| formula | symmetry | case | method | remark | surface energy [J/m2] |
|---|---|---|---|---|---|
| MgGeAs2 | I-42d | (110) surface, 6.3 Å film | DFT (r2SCAN) | doubtful: it includes the strain energy of another functional's geometry | 0.70 |
| Bi2O2Se | I4/mmm | (101) surface, 3.7 Å film | DFT (PBEsol) | - | 0.42 |
| LiBi | P4/mmm, tetragonal | (110) facet, 9.4 Å slab | WC | doubtful: it includes the strain energy of another functional's geometry | 0.50 |
| ordered ZnS₀.₆Se₀.₄ | R3m, rhombohedral | (112̄0) facet, 7.7 Å slab | PET-MAD-S 1.6 (machine-learned potential) | - | 0.45 |